DFT results

Compound, Space group, System, Functional, Remark, Result
Co2FeSi, Fm-3m, "Na substituting for Co, 1 in 16", r2SCAN, -, ΔE_sub 3.8 eV
orthorhombic HfNiP (010) surface, "Pnma, No. 62", 5.5 Å film, r2SCAN, -, E_surf 2.2 J/m^2
HfTa4Si3, I4/mcm, "(101) surface, 11.3 Å film", HISS, -, vacuum work function 4.1 eV
rhombohedral In₅Te₂Se₂S (11-20) surface, "R3m, No. 160", 8.3 Å film, SG4, -, density of electronic states g(E) within roughly 0.2 eV on either side of the Fermi level 0.262 states/eV per atom
SrI2, Pbca, "Cl substituting for I (3-fold site), 1 in 16", B1WC, -, theoretical widest band gap in the vicinity of the Fermi level 4.670 eV; theoretical energy gap between occupied and unoccupied states 4.670 eV
monoclinic SrHfV₂O₈, "C2/m, No. 12", "substitutional S on the O site (site 2 of 3), 1 in 32", r2SCAN, -, ΔE_sub 2.3 eV
monoclinic Mg₂Zn₄Se₂S₃Te, "Cm, No. 8", -, PBEsol, -, atomic volume 23 Å^3/atom
tetragonal In₂AsSb, "P4/nmm, No. 129", "substitutional Si on the As site, 1 in 8", r2SCAN, doubtful, ΔE_sub 1.0 eV
orthorhombic In₃Ga₄AlAs₈, "Amm2, No. 38", "neutral Ga vacancy defect, 32-atom cell, from the pure elements", LDA, doubtful: it includes the strain energy of another functional's geometry, formation energy E_f 3.2 eV
CuFeCoSnGe, Pmma, -, HSE06, doubtful, atomic volume 15 Å^3/atom
triclinic Sb₂SeTe₂, "P-1, No. 2", "substitutional Cl on the Se site (6-fold site), 1 in 6", r²SCAN+D3(BJ), -, ΔE_sub -0.2 eV
NpOs2Si2, I4/mmm, "(100) surface, 6.2 Å film", PBEsol+SOC, -, vacuum work function 4.4 eV